- HfZrTi2Nb4Ge4 (Amm2): r2SCAN DOS near E_F (about ±0.4 eV) 0.528 states/eV per atom
- La2Pd2Tl (P4/mbm), at 4.5 GPa: r2SCAN ΔV/V -5.234 %
- CaAgSb (Pnma), +1.5% biaxial strain in the (001) plane, other dimensions held: r2SCAN median optical transition energy E_med 2.879 eV, strain energy 4.050 meV atom⁻¹, direction-averaged in-plane stress σ_ip (positive for tension) 1.719 GPa
- Y3AlO6 (R3): MACE-MPA-0 (machine-learned potential) E_f -3.46 eV atom⁻¹
- Zn4Hg2S5Se (P3m1): Stillinger-Weber (force field) bulk modulus B 81 GPa
- MoS2 (C2/m): r2SCAN+rVV10 average distance from the S site to its 3 nearest neighbors 2.433 angstrom
- BaGd2S3 (C2/m): PBEsol calculated electronic band gap 0.00 eV
- Pt7Ni5 (Pmm2), +2% biaxial strain in the (010) plane: PBEsol net magnetic moment μ 0.46 Bohr magnetons per atom
- CoNi7Si2Ge2 (Pm): PBEsol DOS near E_F (about ±0.4 eV) 0.467 states/eV per atom
- Cs2InCrBr6 (Fm-3m): r2SCAN+SOC (remark: not the ground state) net magnetic moment μ 0.30 Bohr magnetons per atom
- NaHg (Pmma), at 4 GPa, started as Pmma: LDA DOS near E_F (about ±0.4 eV) 0.352 states/eV per atom
- UCo2Si2 (Fmmm): r2SCAN DOS near E_F (about ±0.4 eV) 0.874 states/eV per atom, spin polarization near E_F 46.04 %, largest on-site spin moment 2.019 μ_B
- Ga4Al3Sb4As3 (Imm2): HSE06 (remark: doubtful: it includes the strain energy of another functional's geometry) E_f -0.33 eV atom⁻¹
- Zr4Te5S (C2/m): PET-OMAD-S (machine-learned potential) shear modulus (VRH average) 37.30 GPa, modulus of elasticity (Hill average) 91.66 GPa, VRH Poisson's ratio 0.229, aggregate compressional wave velocity V_P 3.955 km s⁻¹, transverse sound velocity v_t of the polycrystalline aggregate 2.346 km s⁻¹, θ_D from elastic constants 263.3 K
- Ni3Li3Ga2 (Pmmm): r2SCAN average volume per atom 11.8 A^3/atom
- Ba2OsP2 (I4/mmm): MACE-MPA-0 (machine-learned potential) E_f -0.38 eV atom⁻¹